amino-functionalized HfO2(001) (monoclinic phase, μ-NH2 coverage 3.8/nm², μ-OH coverage 3.8/nm²), reaction N-H* + HfCl4 → N-HfCl3* + HCl, A = 1.06 nm² per cell
functional: HSE06-D3(BJ)//r2SCAN+rVV10
remark: r2SCAN+rVV10 missed its lab check on barriers; the slab has a lower form
activation barrier (from the adsorbed state): 1.47 eV
transition-state energy (relative to the separated reactants): -1.18 eV

bare TiN(100), reaction C4H11O3Si* + H2 → Si(nBu)(OH)3 + H* at a full inhibitor layer of butyltrihydroxysilane (bound by Si(nBu)(OH)3 → SiC4H11O3* + ½ H2; 5.6 per nm²), 1.78 nm² cell
functional: r2SCAN+rVV10
H-O distance at the transition state (a bond that the reaction forms): 1.02 Å
H-H distance at the transition state (a bond that the reaction breaks): 1.23 Å
O-Ti distance at the transition state (a bond that the reaction breaks, shorter of two): 2.14 Å
O-Ti distance at the transition state (a bond that the reaction breaks, longer of two): 2.16 Å
lower bound on the transition state's imaginary frequency: 290 cm-1
zero-point correction to the transition-state energy (relative to the separated reactants): 0.16 eV

amorphous SiO2 with 4.1 OH/nm², bis(hexafluoroacetylacetonato)copper adsorbed, A = 2.90 nm² per cell
functional: transition-state theory on rev-vdW-DF2//r2SCAN+rVV10
remark: not checked against measurements; one patch of a glass that a learned potential made; the slab has a lower form
Arrhenius activation energy of molecular desorption (250 °C): 0.99 eV
log10 of the rate constant of molecular desorption in s⁻¹ (150 °C): 6.8
log10 of the rate constant of molecular desorption in s⁻¹ (250 °C): 9.1
log10 of the rate constant of molecular desorption in s⁻¹ (350 °C): 10.6
log10 of the rate constant of molecular desorption in s⁻¹ (450 °C): 11.7

pristine Ru(0001), reaction [C6H8]H* + RuO4 → [C6H8]ORuO2(OH)* at a full inhibitor layer of 1-hexyne (bound by BuCCH → C6H9* + ½ H2; 6.3 per nm²), A = 1.57 nm², P = 10 Pa
functional: transition-state theory on r2SCAN+rVV10
remark: not checked against measurements; an unconfirmed saddle; with estimated vibrations
log10 of the reverse rate constant in s⁻¹ (250 °C): -6.4
log10 of the reaction probability per collision (250 °C): -9.2